orthorhombic BiGaSe3 in Ama2, No. 40, (010) face / band alignment in G0W0 (on r²SCAN's bands) / E_vac − E_VBM (G0W0, lowest-energy surface): 6.67 eV / electron affinity from one-shot GW: 4.63 eV
trigonal PbYIO6 in P-31c, No. 163, (10-12) face / band alignment in G0W0 (on r²SCAN's bands) (remark: about 0.5 eV less on a face of like energy; a learned potential puts a cut that couldn't be used 0.33 J/m² lower; the crystal distorts in a learned potential) / E_vac − E_VBM (G0W0, lowest-energy surface): 7.71 eV / electron affinity from one-shot GW: 3.86 eV
RbLi2Sc3O6 in P2/m, (20-1) surface / band alignment in G0W0 (on r²SCAN's bands) (remark: a learned potential puts a cut that couldn't be used 0.32 J/m² lower) / E_vac − E_VBM (G0W0, lowest-energy surface): 6.05 eV / electron affinity from one-shot GW: -0.02 eV
orthorhombic Ba3Sr(O2)4 in Cmmm, No. 65, (100) face / band alignment in G0W0 (on r²SCAN's bands) (remark: from the mean of two faces 0.3 eV apart; the crystal distorts in a learned potential) / E_vac − E_VBM (G0W0, lowest-energy surface): 6.31 eV / electron affinity χ of the lowest-energy surface from G_0W_0: 1.37 eV
rhombohedral BaSrO2 in R-3m, No. 166, (10-14) face / band alignment in G0W0 (on r²SCAN's bands) / E_vac − E_VBM (G0W0, lowest-energy surface): 4.85 eV / electron affinity from one-shot GW: 0.24 eV
RbClO4 in P21/m, (001) surface / band alignment in G0W0 (on r²SCAN's bands) (remark: about 0.4 eV more on a face of like energy) / E_vac − E_VBM (G0W0, lowest-energy surface): 9.72 eV / electron affinity χ of the lowest-energy surface from G_0W_0: -0.30 eV
triclinic Mg3HfBe2B26 in P-1, No. 2, (001) face / band alignment in G0W0 (on r²SCAN's bands) (remark: the crystal distorts in a learned potential) / E_vac − E_VBM (G0W0, lowest-energy surface): 4.82 eV / electron affinity from one-shot GW: 3.61 eV
triclinic Nd2(C2H10N2)(SO4)4 in P-1, No. 2, (01-1) face / band alignment in G0W0 (on r²SCAN's bands) (remark: 4f levels left out) / E_vac − E_VBM (G0W0, lowest-energy surface): 10.02 eV / electron affinity χ of the lowest-energy surface from G_0W_0: 0.44 eV
monoclinic LuBiS3 in C2/m, No. 12, (001) face / band alignment in G0W0 (on r²SCAN's bands) / E_vac − E_VBM (G0W0, lowest-energy surface): 7.57 eV / electron affinity from one-shot GW: 4.96 eV
rhombohedral GaAl3O6 in R3, No. 146, (11-20) face / G₀W₀@r²SCAN, with the vacuum from r²SCAN (remark: a learned potential puts a cut that couldn't be used 0.50 J/m² lower) / E_vac − E_VBM (G0W0, lowest-energy surface): 10.39 eV / electron affinity χ of the lowest-energy surface from G_0W_0: 2.27 eV
orthorhombic CaY2O4 in Pnma, No. 62, (001) face / G₀W₀@r²SCAN, with the vacuum from r²SCAN / E_vac − E_VBM (G0W0, lowest-energy surface): 7.33 eV / electron affinity χ of the lowest-energy surface from G_0W_0: 1.18 eV
tetragonal CsBa3(CN2)(N3)F4 in P-42m, No. 111, (001) face / band alignment in G0W0 (on r²SCAN's bands) / E_vac − E_VBM (G0W0, lowest-energy surface): 3.45 eV / electron affinity from one-shot GW: -2.03 eV
monoclinic BaSr(O2)2 in C2/m, No. 12, (100) face / band alignment in G0W0 (on r²SCAN's bands) / E_vac − E_VBM (G0W0, lowest-energy surface): 6.45 eV / electron affinity from one-shot GW: 1.25 eV
monoclinic Sn3O4 in P2_1/c, No. 14, (100) face / band alignment in G0W0 (on r²SCAN's bands) / E_vac − E_VBM (G0W0, lowest-energy surface): 6.20 eV / electron affinity from one-shot GW: 3.14 eV
monoclinic CsMgScSe2S in P2_1/m, No. 11, (001) face / band alignment in G0W0 (on r²SCAN's bands) / E_vac − E_VBM (G0W0, lowest-energy surface): 3.82 eV / electron affinity from one-shot GW: 0.01 eV
tetragonal HgZn4SeS4 in I-4, No. 82, (132) face / band alignment in G0W0 (on r²SCAN's bands) / E_vac − E_VBM (G0W0, lowest-energy surface): 7.06 eV / electron affinity from one-shot GW: 4.42 eV
monoclinic Cs2Rb2BaSrTh2O8 in C2/m, No. 12, (001) face / G₀W₀@r²SCAN, with the vacuum from r²SCAN (remark: about 1.7 eV more on a face of like energy) / E_vac − E_VBM (G0W0, lowest-energy surface): 2.65 eV / electron affinity from one-shot GW: -1.91 eV
Mg4Sb2O9 in P-3c1, (0001) surface / G₀W₀@r²SCAN, with the vacuum from r²SCAN / E_vac − E_VBM (G0W0, lowest-energy surface): 7.49 eV / electron affinity χ of the lowest-energy surface from G_0W_0: 1.66 eV
YBiO4 in I41/a, (123) surface / band alignment in G0W0 (on r²SCAN's bands) / E_vac − E_VBM (G0W0, lowest-energy surface): 7.32 eV / electron affinity from one-shot GW: 4.73 eV
trigonal Ba6BiAl(BO3)6 in P-3m1, No. 164, (10-12) face / band alignment in G0W0 (on r²SCAN's bands) (remark: the crystal distorts in a learned potential) / E_vac − E_VBM (G0W0, lowest-energy surface): 6.01 eV / electron affinity χ of the lowest-energy surface from G_0W_0: 0.85 eV
tetragonal Ba2PtSi2O7 in P-42_1m, No. 113, (001) face / band alignment in G0W0 (on r²SCAN's bands) (remark: the crystal distorts in a learned potential) / E_vac − E_VBM (G0W0, lowest-energy surface): 4.09 eV / electron affinity χ of the lowest-energy surface from G_0W_0: -0.26 eV
Nd2O2(CN2) in P-3m1, (10-11) surface / band alignment in G0W0 (on r²SCAN's bands) (remark: 4f levels left out) / E_vac − E_VBM (G0W0, lowest-energy surface): 6.84 eV / electron affinity χ of the lowest-energy surface from G_0W_0: 1.23 eV
Ba6BiSc(BO3)6 in R-3, (11-20) surface / band alignment in G0W0 (on r²SCAN's bands) (remark: about 2.1 eV more on a face of like energy) / E_vac − E_VBM (G0W0, lowest-energy surface): 4.74 eV / electron affinity χ of the lowest-energy surface from G_0W_0: -1.67 eV
orthorhombic KLiBa2Th4N3F13 in Cmmm, No. 65, (001) face / band alignment in G0W0 (on r²SCAN's bands) / E_vac − E_VBM (G0W0, lowest-energy surface): 2.76 eV / electron affinity from one-shot GW: -2.80 eV
tetragonal MgHfN2 in I4_1/amd, No. 141, (001) face / band alignment in G0W0 (on r²SCAN's bands) / E_vac − E_VBM (G0W0, lowest-energy surface): 5.21 eV / electron affinity from one-shot GW: 3.30 eV
monoclinic Y3BiS6 in C2/m, No. 12, (001) face / band alignment in G0W0 (on r²SCAN's bands) / E_vac − E_VBM (G0W0, lowest-energy surface): 8.10 eV / electron affinity from one-shot GW: 5.19 eV
trigonal CaAl12Si4O27 in P-3, No. 147, (11-22) face / band alignment in G0W0 (on r²SCAN's bands) / E_vac − E_VBM (G0W0, lowest-energy surface): 10.10 eV / electron affinity χ of the lowest-energy surface from G_0W_0: 0.92 eV
cubic Ba4Al6O12Te in I-43m, No. 217, (211) face / band alignment in G0W0 (on r²SCAN's bands) (remark: from the mean of two faces 0.5 eV apart) / E_vac − E_VBM (G0W0, lowest-energy surface): 6.24 eV / electron affinity from one-shot GW: 1.42 eV
tetragonal K3SrTeBr3 in P4/mmm, No. 123, (001) face / band alignment in G0W0 (on r²SCAN's bands) (remark: from the mean of two faces 0.3 eV apart) / E_vac − E_VBM (G0W0, lowest-energy surface): 4.99 eV / electron affinity χ of the lowest-energy surface from G_0W_0: 0.67 eV
tetragonal Ba2Ta2O7 in I4/mmm, No. 139, (001) face / band alignment in G0W0 (on r²SCAN's bands) / E_vac − E_VBM (G0W0, lowest-energy surface): 4.46 eV / electron affinity from one-shot GW: 0.36 eV
Si3C5 in P-43m, (110) surface / band alignment in G0W0 (on r²SCAN's bands) (remark: a learned potential puts a cut that couldn't be used 0.32 J/m² lower) / E_vac − E_VBM (G0W0, lowest-energy surface): 7.39 eV / electron affinity from one-shot GW: 4.81 eV
cubic Ba2AlTaO6 in Fm-3m, No. 225, (110) face / band alignment in G0W0 (on r²SCAN's bands) (remark: about 2.8 eV less on a face of like energy) / E_vac − E_VBM (G0W0, lowest-energy surface): 7.68 eV / electron affinity χ of the lowest-energy surface from G_0W_0: 1.94 eV